Simulation summary

SevenNet-l3i5 (machine-learned potential) predicts that trigonal GaAlNP (P3m1) has a bulk modulus of 90 GPa.
DFT-PBEsol gives P at the Si position (P_Si) (site 2 of 6) in rhombohedral SnGeSi3 (R3m) (site fraction 1/18) (remark: doubtful: it relaxed to a cell whose proportions differ from the given one's by over 8%) a density of states within about 0.4 eV of the Fermi level of 0.146 states/eV per atom.
r2SCAN+rVV10 predicts that a sheet of W2S3Se (Pmn21) (1 layer) has a computed smallest direct gap of 1.958 eV.
optB86b-vdW predicts that a neutral S vacancy defect (Vac_S) (site 8 of 8) in monoclinic HfSn3S8 (Cm) (24-atom cell, chemical potentials of the pure elements) (remark: doubtful: it includes the strain energy of another functional's geometry) has a defect formation energy of 1.70 eV.
DFT-PBEsol gives tetragonal Sr2ZrTiO6(100) (I4/m) (d_slab = 8.5 Å) an ionization energy of 5.71 eV.
r2SCAN+rVV10 predicts that B at the Si position (B_Si) in orthorhombic MgZnSiO4 (Imma) (site fraction 1/8) has a net spin moment of the cell of 1 μB and a largest spin moment on one atom of 0.101 μB.
PW91 predicts that θ-Al2Cu (I4/mcm) has a density of states within about 0.2 eV of the Fermi level of 0.334 states/eV per atom.
DFT-PBE gives tetragonal Co2Cu(110) (I4/mmm) (d_slab = 5.4 Å) a density of states within about 0.2 eV of the Fermi level of 0.923 states/eV per atom, a spin polarisation near the Fermi level of -64.87 % and a largest spin moment on one atom of 1.847 μB.
HSEsol predicts that Ge at the P position (Ge_P) (site 1 of 3) in orthorhombic In6P5As (C222) (10% Ge doping) has a computed widest gap near the Fermi level of 0.506 eV, a computed gap between filled and empty levels of 0.000 eV, a net spin moment of the cell of 0.996 μB and a largest spin moment on one atom of 0.189 μB.
DFT-PBEsol predicts that Mo at the Nb position (Mo_Nb) in rhombohedral Li2TaNbO6 (R3) (site fraction 1/4) (remark: doubtful) has a net spin moment of the cell of 0.998 μB and a largest spin moment on one atom of 0.679 μB.
PBE+D3(BJ) gives PbF4 (I4/mmm) (remark: doubtful) a hole mass (harmonic mean over directions) of 3.898 m_e.
When undoped Si (Fd-3m) is measured, the band gap is 1.11 eV (298 K). TPSS predicts that substitutional Ga (Ga_Si) (site 2 of 4) in monoclinic silicon (Si) (C2/m) (6.25% Ga doping) has a computed widest gap near the Fermi level of 0.274 eV and a computed gap between filled and empty levels of 0.000 eV.
DFT (LDA) predicts that rhombohedral Ba3TaNbO8 (R3m) (remark: doubtful: it includes the strain energy of another functional's geometry) has an energy of mixing from Ba3Nb2O8 and Ba3Ta2O8 in the R-3m structure of 0.027 meV/atom.
DFT-PBEsol gives a neutral N interstitial in Fe2Ni (Immm) (27-atom cell) a density of states within about 0.4 eV of the Fermi level of 1.067 states/eV per atom, a spin polarisation near the Fermi level of -31.82 %, a net spin moment of the cell of 48.72 μB and a largest spin moment on one atom of 2.557 μB.
DFT-r2SCAN predicts that rhombohedral Sn2GeSi(11-20) (R3m) (H-capped slab of thickness 8.5 Å) (remark: doubtful: it includes the strain energy of another functional's geometry) has a surface energy relative to the bulk and H2 molecules of 0.118 J/m².
DFT-PBEsol gives a neutral H interstitial in Ga4As3P (P-43m) (32-atom cell, from the pure elements) a defect formation energy of 1.68 eV.